Simulation summary

Formula	Symmetry	Case	Method	Remark	Result
methylated a-SiO2 (SiOCH model) with 2.8 Si-CH3 and 1.4 OH per nm²	-	reaction Ru(tmm)(CO)3 → Ru(tmm)(CO)2* + CO (Ru(tmm)(CO)3 = tricarbonyl(trimethylenemethane)ruthenium) at a full inhibitor layer of HCOOH (bound by HCOOH + OH* → CHO2* + H2O; 1.4 per nm²), lateral cell area 1.45 nm², under 10 Pa of gas	transition-state theory on rev-vdW-DF2//r2SCAN+rVV10	not checked against measurements; one patch of a glass that a learned potential made; the slab may have a lower form; with estimated vibrations	−kB d ln k_des/d(1/T) of the gaseous product at 250 °C 0.17 eV; log10 k in s⁻¹ for the product desorption step at 250 °C 12.4
c-BN	-	B-site Sn, charge state +1, free-carrier scattering neglected, defect concentration 1 × 10²⁰ cm⁻³	r2SCAN + T-matrix and Boltzmann transport	this method missed its lab check on dopants that give free carriers; the defect's scattering is probably a little low	suppression of the phonon thermal conductivity at 300 K 63 %; increase in inverse thermal conductivity at 300 K 2.1 m K/kW
low-density non-crystalline InGaZnO4 (mass density 5.53 g/cm³)	-	Ga atom (bonded to 4 O; to 5 O without the defect; 2.21 Å from the defect) at an O vacancy (charge +2; the missing O was bonded to 1 In, 2 Ga and 1 Zn; nearest metals Ga at 2.1 Å, Ga at 2.2 Å, In at 2.5 Å, Zn at 2.8 Å and Ga at 3.7 Å)	r2SCAN	not checked against measurements; a learned potential made the glass; without the cell's charged background, about 0.2 eV higher per unit of positive charge; with the core hole its sign may differ	initial-state ΔBE(Ga 1s) vs. the Ga mean in the defect-free film 0.12 eV; initial-state Ga 1s core-level binding energy shift relative to the same atom in the defect-free structure 0.28 eV
Ge at the Σ3 (111)[1-10] symmetric tilt grain boundary in fcc Cu	-	one solute atom per 0.66 nm²	r2SCAN	not checked against measurements	E_seg^FS (substitutional site in bulk Cu → most stable site on either fracture surface, negative = bound) -0.85 eV
Si0.5Ge0.5(100)-(2×1), with one H on each dimer atom	-	C atom (in CH3; bonded to 3 H, and to Si of the surface) of reacted CH2 (turned into CH3 (with H from the slab, on Si)), coverage 0.82 per nm²	r2SCAN ΔSCF on r2SCAN+rVV10 geometries	one random arrangement of the alloy; other products may be lower	carbon 1s ionisation energy referred to the adsorbate-free surface's vacuum level after calibration against a single measured line 288.76 eV
bare SrO-terminated tetragonal SrTiO3(001)	-	etch step SF4(g) → F (on 2 Sr) + F (on 3 Sr and 1 Ti) + SF2 (on 2 O and 2 Sr) (SF4 breaking its S-F bond), surface unit cell of 1.21 nm²	ωB97M-V//r2SCAN+rVV10	not checked against measurements	energy of reaction, separated reactants to product -4.74 eV
SiCl2F2 adsorbed on CoSi(100) exposing both Co and Si atoms	-	-	rev-vdW-DF2	this method missed its lab check; an adsorbed state has a lower form, perhaps behind a barrier	energy of adsorption (negative = exothermic) -0.51 eV; reaction energy of formation from gaseous HF, SiH4, HCl and H2 -4.64 eV
a-Si3N4 with 4.3 NH2 sites and 4.3 NH sites per nm² of surface	-	O atom (in C6O6W; bonded to C; 3.0 Å above the adsorbate-free surface's top heavy atom; one of 4 alike) of reacted W(CO)6 (inserted into a surface Si-N bond), surface coverage 0.86 nm⁻²	r2SCAN ΔSCF on r2SCAN+rVV10 geometries	its lab check passed, but had no case like this; one small patch, and a learned potential made the glass; the surface is metastable, as it has a lower form; other products may be lower	oxygen 1s ionisation energy referred to the adsorbate-free surface's vacuum level after calibration against a single measured line 536.92 eV
CH3F* on Ir(211)	-	-	optB88-vdW//rev-vdW-DF2	the same calculation in rev-vdW-DF2 missed its lab check on binding energies	harmonic-oscillator adsorption free energy at 10 Pa, 200 °C 0.64 eV; harmonic-oscillator adsorption free energy at 10 Pa, 300 °C 0.84 eV; harmonic-oscillator adsorption free energy at 10 Pa, 400 °C 1.04 eV
In at an Ru site in a-Ru50Ta50	-	site average	PBEsol on r2SCAN geometries	not checked against measurements; a learned potential made the glass; only 2 sites gave a value	substitution energy relative to bulk In and bulk Ru 0.99 eV
amorphous In-Ga-Zn-O (In:Ga:Zn = 2:1:1)	-	O atom (bonded to 2 In and 1 Ga; 3.73 Å from the defect) at an O vacancy (charge 0; the missing O was bonded to 2 In and 1 Ga; nearest metals Ga at 1.6 Å, In at 1.9 Å, In at 2.6 Å, Zn at 2.7 Å and Zn at 2.9 Å)	LAK on r2SCAN geometries	such values missed their lab check; a learned potential made the glass	C_Q(¹⁷O) 5.49 MHz
twofold-coordinated N with a dangling bond (bonded to two Si) near the Si3N4/Si(001) interface	-	0.0 Å into the Si from interface 2, total charge +1, reaction: among the atoms of N-H + H in a bond of the channel, a step that breaks Si-H and Si-H and forms Si-Si and N-H	HSE06	one path at one site in one model; a more direct path may be much lower; this method missed its lab check	reverse activation energy 2.30 eV
gas-phase reaction Ge(OAc)2 → Ge(OAc) + OAc	-	-	a collision-limit estimate on ωB97M-V//PBE0-D3(BJ)	not checked against measurements	upper bound on log10(k∞/s⁻¹) at 200 °C -25.8; upper bound on log10(k∞/s⁻¹) at 300 °C -17.8; upper bound on log10(k∞/s⁻¹) at 400 °C -12.3
gas-phase ion-pair formation e⁻ + RhCp(CO)(PMe3) → RhCp(PMe3)⁻ + CO⁺ + e⁻	-	-	ωB97M-V//ωB97X-D3(BJ)	not checked against measurements	minimum energy thermochemically required for the reaction at 0 K 15.85 eV
aminated monoclinic HfO2(001) surface carrying 3.8 μ-NH2 and 3.8 μ-OH groups per nm²	-	etch step *Hf + *OH + HI(g) → *Hf-I + H2O(g) (HI turning OH into H2O), surface unit cell of 1.06 nm²	r2SCAN+rVV10	the surface is metastable, as it has a lower form	ZPE correction to Ea (from the adsorbed state) -0.03 eV; zero-point correction to the apparent activation barrier, measured from the separated reactants 0.00 eV; ZPE correction to the adsorption energy before reaction 0.03 eV
gas-phase dissociation BH(NMe2)⁺ → B(NMe2) + H⁺	-	-	ωB97M-V//ωB97X-D3(BJ)	not checked against measurements	dissociation energy at 0 K 10.07 eV
polar o-HfO2 co-doped on the cation sublattice with Al (6.25%) and Ta (6.25%)	-	fully relaxed, one Hf28Al2Ta2O64 SQS, uniform switching through the tetragonal P4_2/nmc structure	HSE06 on r2SCAN+rVV10 geometries	not checked against measurements; the tetragonal structure is distorted	activation barrier for ferroelectric switching 43.2 meV per formula unit
Rh	Fm-3m, cubic	interstitial S at the 60° dislocation with Burgers vector b = 1/2⟨110⟩, b = 1/2⟨110⟩, line direction ⟨110⟩, slip plane (111), defect spacing of 8.0 Å along the line	PBEsol	-	distance between S and its closest neighboring atom in the bulk 2.12 angstrom; Löwdin partial charge of S in bulk material 0.47 e
phenol adsorbed on bare Ru(0001)	-	coverage 0.99 per nm², intact	r2SCAN+rVV10	-	shortest C_ads–Ru_surf bond distance 2.15 angstrom; shortest O_ads–Ru_surf bond distance 2.42 angstrom; largest adsorption-induced change in C-C bond length 0.058 angstrom; largest change in O-H bond length on adsorption 0.015 angstrom; largest change in C-O bond length on adsorption 0.010 angstrom
amorphous In-Ga-Zn oxide (In:Ga:Zn = 1:3:6)	-	Zn atom (bonded to 4 O; 3.41 Å from the defect) at an O vacancy holding one H (charge -1; as H on metal; the missing O was bonded to 1 Ga and 2 Zn; nearest metals Ga at 1.5 Å, Zn at 1.7 Å, Zn at 1.8 Å, Zn at 2.7 Å and Ga at 3.3 Å)	r2SCAN	such values missed their lab check; a learned potential made the glass; metals trap two of the electrons, and in HSE06 such forms are almost never as stable as charge +1	C_Q(⁶⁷Zn) -22.7 MHz; EFG asymmetry parameter η 0.71
reaction Mo(CH2CHCH2)Cp(CO)2* → Mo(CH2CHCH2)Cp(CO)* + CO* on Mo(110) precovered with 2.9 CH2CHCH2 per nm²	-	1.75 nm² surface supercell	harmonic transition-state theory on r2SCAN+rVV10//rev-vdW-DF2	the same calculation in rev-vdW-DF2 missed its lab check on clean surfaces' barriers; the layer rearranges into a higher form than its reference, and a lower one may exist; the search may have missed a lower arrangement of the layer; only an estimate, as no saddle converged; may be too fast, as any rise to the separated fragments isn't counted	log10 of the reactive sticking coefficient at 300 °C, neglecting site blocking by the layer 0.0
the gas-phase reaction Al(C2H5)2(CH3O) → AlH(C2H5)2 + HCHO	-	-	ωB97M-V//PBE0-D3(BJ)	not checked against measurements	ΔrH(298 K) 225.0 kJ/mol
gaseous Zr(tBu)Cl3	-	name: (tert-butyl)trichlorozirconium	binary-encounter-Bethe (BEB) theory on Hartree-Fock orbitals with an ωB97M-V threshold	not checked against measurements; Hartree-Fock's electronic state may differ from DFT's	total electron ionization cross section at 70 eV 22.9 Å²; total electron ionization cross section at 100 eV 22.3 Å²; total electron ionization cross section at 200 eV 17.6 Å²; total electron ionization cross section at 500 eV 10.2 Å²; total electron ionization cross section at 1000 eV 6.18 Å²
amorphous In-Ga-Zn-O (In:Ga:Zn = 2:1:3)	-	Zn atom (bonded to 4 O; 3.82 Å from the defect) at an O vacancy holding one H (charge +1; as H on metal; the missing O was bonded to 1 In, 2 Ga and 1 Zn; nearest metals Ga at 1.8 Å, Zn at 2.0 Å, Ga at 2.3 Å, In at 2.6 Å and In at 3.3 Å)	HSE06 on r2SCAN geometries	such values missed their lab check; a learned potential made the glass	C_Q(⁶⁷Zn) -33.5 MHz
AlMe2Cl adsorbed on fluorinated MgO(111), with 13.1 bridging F per nm²	-	coverage 1.09 per nm², intact	r2SCAN+rVV10	not checked against measurements	ΔE_ads relative to ½ [Al(CH3)2Cl]2(g) 0.24 eV
Be-doped rock-salt MgO (4 Be replacing Mg in 16 formula units)	-	(111) layer, ε_biaxial = 0%, one quasi-random configuration, SG P1, pseudocubic setting with a ≤ b ≤ c	PBEsol on r2SCAN+rVV10 geometries	not checked against measurements; for one orientation of the dopants	mean Z*aa(Be) 1.85 e; average Born effective charge of Be along the b axis 1.87 e; ⟨Z*cc⟩ of Be 1.82 e; mean Z*aa(Mg) 1.97 e; average Born effective charge of Mg along the b axis 1.98 e; ⟨Z*cc⟩ of Mg 1.98 e
hydrogenated a-SiCN containing 39 atom % H (Si36N22C28H54 supercell)	-	reaction Si-C + NH3 → Si-NH2 + H-C of one molecule with one Si-C bond, single site chosen for a low-energy transition state: bond length 1.92 Å, Si under attack with 2 N and 2 C neighbors, departing C with 1 H and 3 Si neighbors and angles to the bond of 93°, 102° and 146°	r2SCAN+rVV10	not checked against measurements; the glass is a bond-switching model	initial-state energy (molecule next to the bond) referenced to the free gas and the bare glass -0.45 eV
hexagonal La2O3	P-3m1, trigonal	O interstitial, charge +1, spin 1/2, about Ci symmetry, nucleus: La with 7 O at 2.37 to 2.75 Å, 4.11 Å from the atom with the most spin, mean of 2 alike	r2SCAN on HSE06 geometries	this charge is never the stable one	atomic spin population (Voronoi partitioning) 0.000 electrons
vacancy-compensated Bi-doped Hf0.5Zr0.5O2 (monoclinic, P21/c) with 12.5% Bi on cation sites and 3.12% vacancies on O sites	-	zero stress, one Hf14Zr14Bi4O62 special quasirandom structure (SQS)	HSE06 on r2SCAN+rVV10 geometries	not checked against measurements	calculated E_gap (counting any defect levels) 3.60 eV
gaseous ZnMe(StBu)⁻	-	doublet, anion of: (tert-butanethiolato)(methyl)zinc	ωB97X-D3(BJ)	-	Zn–C distance (center to ligand) 2.037 angstrom; distance between Zn and S 2.311 angstrom; angle between the Zn–C and Zn–S bonds 127 °
BCl3* → BCl2* + Cl* on Ni(111)	-	-	harmonic transition-state theory on r2SCAN+rVV10//rev-vdW-DF2	the same calculation in rev-vdW-DF2 missed its lab check on barriers	log₁₀ of the forward rate constant kf (s⁻¹) at 200 °C 12.1; log₁₀ of the forward rate constant kf (s⁻¹) at 300 °C 12.2; log₁₀ of the forward rate constant kf (s⁻¹) at 400 °C 12.3; log10 of the site-normalized backward rate constant in s⁻¹ at unit coverages, 300 °C 4.9; log10 of the reactive sticking probability at 300 °C 0.0
Ta	Im-3m	Si on Ta's site	r2SCAN	-	Bader charge on Si -1.13 e; local magnetic moment on Si 0.0 μ_B; Ω_rel -4.8 Å³; shortest silicon-tantalum distance 2.85 angstrom